Task: estimate the r²SCAN-D4//ωB97X-D3(BJ) result for the gas-phase dissociative electron attachment e⁻ + HfCp2(NH2) → HfCp(NH2) + Cp⁻ (remark: not checked against measurements).
Answer: 0 K thermochemical limit for the reaction 2.97 eV

Q: What does PBEsol + Boltzmann transport with a constant mean free path give for tetragonal NbBe12 (space group I4/mmm, #139) (r2SCAN structure) (remark: the same calculation in r2SCAN missed its lab check)?
A: The normal Hall coefficient at 295 K (low field along a, negative for n-type conduction) is 2.21 ×10⁻¹⁰ m³/C, the ordinary Hall coefficient R_0 in the low-field limit (T = 295 K, H ∥ c, negative for electrons) is 5.32 ×10⁻¹⁰ m³/C and the direction-averaged ordinary low-field Hall coefficient R_H at 295 K (negative for electrons) is 3.25 ×10⁻¹⁰ m³/C.